Computed values

## hexagonal Ti6AlSiC4 (P-6m2, #187)
vdW-DF2 results
N(E) within ~0.4 eV of E_F: 0.359 states/eV per atom

## Al2SnGeSe3S (Cm)
r²SCAN results
N(E) within ~0.4 eV of E_F: 0.268 states/eV per atom
maximum zone-centre vibrational frequency of the computational cell: 453.9 cm^-1

## tetragonal Cd3HgTl4Cl4 (I-42m, #121), +2.4% isotropic strain within the (001) plane
r2SCAN+SOC results
remark: doubtful
N(E) within ~0.4 eV of E_F: 0.091 states/eV per atom

## Fe3GaSi2 (P6/mmm), +1.6% biaxial strain in the (0001) plane, other dimensions held
HSE03 results
N(E) within ~0.4 eV of E_F: 0.319 states/eV per atom
largest on-site spin moment: 2.688 μB
energy difference ΔE with respect to the unstrained lattice: 7.000 meV per atom
mean in-plane normal stress in the tension-positive convention: 4.604 GPa

## HfTa2O4 (I41/amd)
r²SCAN results
remark: doubtful
N(E) within ~0.4 eV of E_F: 0.306 states/eV per atom

## tetragonal Ti2Co3NiAl6 (I4mm, #107)
PBEsol results
N(E) within ~0.4 eV of E_F: 0.638 states/eV per atom
VRH shear modulus G: 92.02 GPa
E_VRH: 230.7 GPa
maximum zone-centre vibrational frequency of the computational cell: 384.6 cm^-1
ΔH_mix relative to TiNi2Al3 (P4/mmm) and TiCo2Al3 (P4/mmm): 6.727 meV per atom
Poisson's ratio (Voigt–Reuss–Hill average): 0.253

## trigonal BaSi2 (P-3m1)
HSE12 results
N(E) within ~0.4 eV of E_F: 0.171 states/eV per atom

## CaAuP (Amm2)
r²SCAN results
N(E) within ~0.4 eV of E_F: 0.212 states/eV per atom
maximum zone-centre vibrational frequency of the computational cell: 340.6 cm^-1

## ZnCd3Zr4Bi4 (I4mm)
LDA results
N(E) within ~0.4 eV of E_F: 0.489 states/eV per atom

## LuScB4 (Pmmm)
HISS results
N(E) within ~0.4 eV of E_F: 0.208 states/eV per atom
ΔH_mix relative to ScB2 (P6/mmm) and LuB2 (P6/mmm): 11.38 meV per atom

## tetragonal Y8Si5C (I-4, #82), under biaxial strain of +2.4% in the (001) plane, other dimensions fixed
r2SCAN+SOC results
N(E) within ~0.4 eV of E_F: 0.348 states/eV per atom
energy difference ΔE with respect to the unstrained lattice: 14.84 meV per atom
mean in-plane normal stress in the tension-positive convention: 3.945 GPa

## monoclinic Ca2Cu2Ga (C2/m, #12)
HSE06 results
N(E) within ~0.4 eV of E_F: 0.372 states/eV per atom

## tetragonal CaLaTi4Ir6 (I4/mmm, #139)
LAK results
N(E) within ~0.4 eV of E_F: 0.459 states/eV per atom

## ScTiCo2 (I4/mmm)
rev-vdW-DF2 results
N(E) within ~0.4 eV of E_F: 0.804 states/eV per atom
DOS spin polarization near E_F: 14.43 %
largest on-site spin moment: 0.708 μB

## TaPt (Pmma)
HSE06 results
N(E) within ~0.4 eV of E_F: 0.604 states/eV per atom
maximum zone-centre vibrational frequency of the computational cell: 199.2 cm^-1

## indium(III) antimonide-IV (Cmcm, #63), uniaxially strained by +2.4% along [100]
WC results
N(E) within ~0.4 eV of E_F: 0.396 states/eV per atom

## orthorhombic ordered WSi0.25Ge1.75 (Imm2, #44)
r²SCAN results
N(E) within ~0.4 eV of E_F: 0.207 states/eV per atom
maximum zone-centre vibrational frequency of the computational cell: 349.2 cm^-1
ΔH_mix relative to WSi2 (I4/mmm) and WGe2 (I4/mmm): 10.53 meV per atom

## SnGe5 (P-4m2)
LDA results
N(E) within ~0.4 eV of E_F: 0.084 states/eV per atom

## trigonal Zr3Ti2NbN6 (P3m1, #156)
r2SCAN+SOC results
N(E) within ~0.4 eV of E_F: 0.382 states/eV per atom

## rhombohedral Os3RuSe8 (R-3, #148)
PBEsol results
N(E) within ~0.4 eV of E_F: 0.444 states/eV per atom
VRH shear modulus G: 111.8 GPa
E_VRH: 276.8 GPa
maximum zone-centre vibrational frequency of the computational cell: 274.6 cm^-1
ΔH_mix relative to RuSe2 (Pa-3) and OsSe2 (Pa-3): -0.843 meV per atom
Poisson's ratio (Voigt–Reuss–Hill average): 0.238

## Au6Bi3Te2Se (Cm), on the lattice of Au6Sb3Te2Se
PBEsol results
N(E) within ~0.4 eV of E_F: 0.386 states/eV per atom

## trigonal Mg2Y3In (P-3m1, #164)
PBEsol results
N(E) within ~0.4 eV of E_F: 0.867 states/eV per atom
VRH shear modulus G: 29.39 GPa
E_VRH: 74.13 GPa
elastic modulus C11: 108.9 GPa
elastic modulus C12: 31.22 GPa
elastic modulus C13: 16.33 GPa

## tetragonal Ba2EuCaMg2 (I4/mmm, #139)
r²SCAN results
remark: not the ground state
N(E) within ~0.4 eV of E_F: 1.499 states/eV per atom
DOS spin polarization near E_F: 33.98 %
maximum zone-centre vibrational frequency of the computational cell: 160.1 cm^-1
largest on-site spin moment: 7.138 μB
ΔH_mix relative to Ba3CaMg2 (P4/mmm) and Eu3CaMg2 (P4/mmm): 15.77 meV per atom

## Ti4AlBi (C2/m)
r²SCAN results
N(E) within ~0.4 eV of E_F: 0.817 states/eV per atom
maximum zone-centre vibrational frequency of the computational cell: 308.5 cm^-1

## tetragonal Zn4In3HgAl4 (I4mm, #107)
HSE06 results
remark: doubtful
N(E) within ~0.4 eV of E_F: 0.280 states/eV per atom

## tetragonal Sc2ZrTiCu8 (I4/mmm, #139)
r²SCAN results
N(E) within ~0.4 eV of E_F: 0.347 states/eV per atom
DOS spin polarization near E_F: 7.81 %
largest on-site spin moment: 0.636 μB

## LaAl3 (R-3m)
r²SCAN results
N(E) within ~0.4 eV of E_F: 0.524 states/eV per atom
E − E(P63/mmc): 60.86 meV per atom

## Sr2IrCd (Cm)
SCAN+rVV10 results
N(E) within ~0.4 eV of E_F: 0.585 states/eV per atom

## tetragonal Cr2NiPtN (P4/mmm, #123)
rev-vdW-DF2 results
N(E) within ~0.4 eV of E_F: 1.150 states/eV per atom
DOS spin polarization near E_F: 28.09 %
largest on-site spin moment: 1.847 μB

## orthorhombic BaPtZn (Cmcm, #63)
r2SCAN+SOC results
N(E) within ~0.4 eV of E_F: 0.438 states/eV per atom

## monoclinic Ta2Nb4MoW5 (Cm, #8)
HSEsol results
N(E) within ~0.4 eV of E_F: 0.618 states/eV per atom
ΔH_mix relative to TaNb2Mo3 (P2/m) and TaNb2W3 (P2/m): -0.511 meV per atom

## tetragonal Sc3RuPt2 (P4/mmm, #123)
HSE06 results
N(E) within ~0.4 eV of E_F: 0.282 states/eV per atom